Q: What does r2SCAN meta-GGA give for KGaOS (Pmm2)?
A: The V/N is 20.5 Å³/atom.

Task: estimate the r2SCAN meta-GGA result for BaZn2Si2O7 (Cmcm) (+4.5% shear strain between [100] and [001]).
Answer: effective mass of electrons 0.42 m₀